compound & space group & case & method & remark & result & experiment \\
\hline
zinc germanium nitride & R3m & - & LDA & - & Voigt–Reuss–Hill shear modulus 84.66 GPa; E_VRH 219.1 GPa; C11 311.7 GPa; C12 126.2 GPa; C13 93.94 GPa; C33 344.8 GPa & - \\
SnSiO4 & Cmmm & -0.5% biaxial strain in the (001) plane & GGA-PBEsol & without LO-TO splitting & maximum zone-center phonon frequency (no LO-TO splitting) 837 1/cm & - \\
sodium niobate & R3m & +6.75% shear strain between [1-100] and [11-20] & GGA-PBEsol & doubtful: the cells may differ in a second way, such as a distortion that only some of them made, so their differences needn't come from the stated change & mean NN distance 2.001 Å; distance from niobium to the closest atom in its first coordination shell 1.855 Å; longest Nb bond length in the first coordination shell 2.181 Å & - \\
InLiO & P4/mmm & at 7.5 GPa & PET-MAD-S 1.6 (machine-learned potential) & without LO-TO splitting & maximum zone-center phonon frequency (no LO-TO splitting) 390 1/cm & - \\
Cu2InAlSe4 & P-3m1 & - & HSE & - & calculated band gap 1.5 eV & - \\
Ge2SeTe & - & two-dimensional crystal, -2% uniaxial strain in its plane, at right angles to a shortest lattice vector & rev-vdW-DF2 & - & conduction-band effective mass 0.16 m0 & - \\
Al5As4Sb & I-4m2 & -1% biaxial strain in the (001) plane & r2SCAN+rVV10 & - & calculated band gap 1.4 eV & - \\
Ga3AlAs4 & P-4m2 & +2% biaxial strain in the (001) plane, other dimensions held & r2SCAN+D3(BJ) & - & lowest zone-center optical phonon frequency (negative if imaginary) 72.37 1/cm & - \\
Nb2TiRe & P2/m & -1.2% biaxial strain in the (001) plane & PET-OMAD-S (machine-learned potential) & without LO-TO splitting & maximum zone-center phonon frequency (no LO-TO splitting) 241 1/cm & - \\
CoPd & Pm-3m & - & r²SCAN & - & net spin moment 1.2 Bohr magnetons per atom & CoPd (Fm-3m): saturation moment per atom 1.16 μB (extrapolated to 0 K and infinite field, magnetic induction) \\
In4Ga2Sb3As3 & Cm & - & PET-OMAD-S (machine-learned potential) & - & formation energy -0.1 eV/atom & - \\
Ge3C & P63mc & - & GGA-PBEsol & - & lowest zone-center optical phonon frequency (negative if imaginary) 49.09 1/cm & - \\
PtPd2Cd & C2/m & +2.25% biaxial strain in the (100) plane, other dimensions held & GGA-PBEsol & - & mean NN distance 2.785 Å; distance from platinum to the closest atom in its first coordination shell 2.774 Å; longest Pt bond length in the first coordination shell 2.897 Å & - \\
graphite (carbon) & P63/mmc & -1.6% biaxial strain in the (0001) plane & GFN1-xTB (tight binding) & - & energy relative to the unstrained structure 21.55 meV per atom; average of the two in-plane principal stresses (tension taken as positive) -26.14 GPa & - \\
GaAlNP & P3m1 & - & SevenNet-l3i5 (machine-learned potential) & without LO-TO splitting & maximum zone-center phonon frequency (no LO-TO splitting) 621 1/cm & - \\
B6N5P & R3 & - & GFN1-xTB (tight binding) & - & harmonic mean of the directional hole effective masses 1.333 m0; Voigt–Reuss–Hill shear modulus 273.3 GPa; E_VRH 637.2 GPa; C11 717.3 GPa; C12 148.7 GPa & - \\